DFT results

formula & case & theory & remark & result \\
\hline
(10-10) surface of fluorinated wurtzite-type ZnO, 11.9 F atoms/nm² & top Zn atom (originally bonded to 4 F and 1 O) carrying 1 CH3CN, 1.34 nm² cell & r2SCAN+rVV10 & the surface is metastable, as it has a lower form & Bader partial charge on the zinc atom 1.47 e; total net charge on the ligands (Bader) 0.09 e; outward displacement of the Zn atom 0.21 Å; shortest Zn–surface bond length 1.96 Å; remaining surface coordination of the Zn atom, ligands excluded 4 \\
a-InGaZnO$_{4}$ (low density, 5.24 g/cc) & O atom (bonded to 1 In, 1 Ga and 1 Zn; to 1 In, 1 Ga and 2 Zn without the defect; 2.06 Å from the defect) at interstitial H (charge +1; as a hydroxyl; nearest metals Ga at 2.4 Å, Zn at 2.5 Å, In at 2.9 Å, Zn at 2.9 Å and Zn at 3.0 Å) & LAK on r2SCAN geometries & such values missed their lab check; a learned potential made the glass; includes a lasting rearrangement of the glass; the sign means little, as η is near 1 & ¹⁷O C_Q 3.89 MHz \\